Crystal  Method  Remark  Result
single Co atom adsorbed on a pseudomorphic Pd bilayer on Mo(110)  PBEsol  not checked against measurements; probably depends on the cell's size; the added element's arrangement is assumed  activation energy for adatom hopping along the easiest direction 0.792 eV; barrier for replacement of a surface-layer atom by the adatom (exchange process) 0.524 eV
a single Cr adatom on W(110)  PBEsol  the same calculation in r2SCAN+rVV10 missed its lab check on barriers; functionals disagree on its spin  activation energy for adatom hopping along the easiest direction 0.524 eV
single nitrogen atom on the (100) face of gold  r2SCAN+rVV10  this method missed its lab check on barriers  activation energy for adatom hopping along the easiest direction 0.209 eV
lone Au atom adsorbed on Cu(100) with both in-plane lattice constants expanded by 3%  PBEsol  not checked against measurements  activation energy for adatom hopping along the easiest direction 0.676 eV; barrier for replacement of a surface-layer atom by the adatom (exchange process) 0.673 eV